First-principles data

At the DFT-HSE06 level, a substitutional Ru impurity at the Al site in alpha-aluminium oxide (charge +1, spin 1, about C1 symmetry, nucleus: Al with 6 O at 1.83 to 2.00 Å, 2.85 Å from the atom with the most spin) (remark: the isotropic part lacks core polarization) shows a ²⁷Al principal hyperfine constant Aii (smallest in magnitude) of 3.61 MHz, an aluminum-27 A-tensor principal value ranked second by magnitude of 3.69 MHz and a principal ²⁷Al hyperfine coupling of largest magnitude of 6.42 MHz.
At the DFT-HSE06 level, a substitutional Cr impurity at the Al site in wurtzite aluminum nitride (space group P63mc, #186) (charge 0, spin 3/2, about Cs symmetry, nucleus: Al with 4 N at 1.88 to 1.89 Å, 3.05 Å from the atom with the most spin) (remark: the isotropic part lacks core polarization) shows a ²⁷Al principal hyperfine constant Aii (smallest in magnitude) of 4.26 MHz, an aluminum-27 A-tensor principal value ranked second by magnitude of 4.33 MHz and a principal ²⁷Al hyperfine coupling of largest magnitude of 6.71 MHz.